First-principles data

With GGA-PBE, we obtain for tetragonal SmNi2Ge2 (P4/nmm, tetragonal) a bulk modulus of 120 GPa. Calculations on Ba2SbH (R-3m) with GGA-PBE yield a volume of 35.1 Å³/atom. Calculations on YCo$_3$Pt$_2$ (P6/mmm) with r²SCAN yield a largest atomic moment of 1.98 μB, a magnetisation of 0.68 T, a size of the spin polarisation at Fermi level of 73 % and a lead of parallel spins over the best other order of 29.3 meV per magnetic atom. With r²SCAN, we obtain for MgGe$_2$Se$_3$ (P$\bar{3}$m1) a density of 5.13 g/cm³, an energy above competing phases of 116 meV/atom and a cohesive energy of 3.38 eV/atom. Calculations on BaSrTc$_2$O$_6$ (P6$_3$/mmc) with HSE yield a largest atomic moment of 1.50 μB and a magnetisation of 0.00 T. With r²SCAN+rVV10, we obtain for SnIF (P4/nmm) a volume of 25.4 Å³/atom. With r²SCAN, we obtain for Fe2S3 (Cc) a magnetic moment of 0.00 μB/atom. With r²SCAN+U, we obtain for Ni$_7$O$_8$ (Cmmm) a magnetic moment of 0.27 μB/atom. With HSE, we obtain for TlAs$_4$O$_6$I (P6/mmm) a computed least direct gap of 4.25 eV. With GGA-PBE, we obtain for Y$_6$NiAl$_2$ (Immm) a computed band gap of 0.00 eV. Calculations on KCr$_2$SbO$_6$ (Cmcm) with r²SCAN yield a formation energy of -2.09 eV/atom. With r²SCAN+U+rVV10, we obtain for LiCr$_3$O$_8$ (Pnnm) a density of 3.56 g/cm³ and an energy above competing phases of 0 meV/atom.